Computed values

At the PBEsol ΔSCF on r2SCAN+rVV10 geometries level, a C atom (bonded to 3 H and Ga; one of 3 alike) of intact adsorbed GaMe3 on OH-terminated α-quartz SiO2(0001) with 9.7 OH nm⁻² as geminal silanols (surface coverage 0.70 nm⁻²) (remark: its lab check passed, but had no case like this) shows a core-level C 1s binding energy (from the vacuum level of the adsorbate-free surface, calibrated to one measured line) of 288.77 eV. At the PBEsol ΔSCF on r2SCAN+rVV10 geometries level, a C atom (in C5H7O2; bonded to 3 H and C; one of 2 alike) of reacted acetylacetone (enol) (split into C5H7O2 (on Mo) and H (on Mo)) on Mo(110) slab with a p(2×1) array of O adatoms in threefold-coordinated hollows (½ monolayer) (surface coverage 0.89 nm⁻²) (remark: its lab check passed, but had no case like this; other products may be lower) shows a core-level C 1s binding energy (from the Fermi level, calibrated to one measured line) of 285.17 eV. At the PBEsol ΔSCF on r2SCAN+rVV10 geometries level, a C atom (in C7H5CoO2; bonded to H, 2 C and Co; one of 5 alike) of reacted CoCp(CO)2 (inserted into a surface Si-Si bond) on F-terminated Si(100)-(2×1) (one F per dimer atom) (surface coverage 0.85 nm⁻²) (remark: its lab check passed, but had no case like this; other products may be lower) shows a core-level C 1s binding energy (from the vacuum level of the adsorbate-free surface, calibrated to one measured line) of 290.54 eV. According to RPBE ΔSCF on r2SCAN+rVV10 geometries, a C atom (bonded to 2 H, N and C) of intact adsorbed BuNH2 on 1 ML H(fcc)/Ru(0001) (surface coverage 0.99 nm⁻²) (remark: its lab check passed, but had no case like this; the hole is probably overscreened in this small cell) has a core-level C 1s binding energy (from the Fermi level, calibrated to one measured line) of 285.87 eV.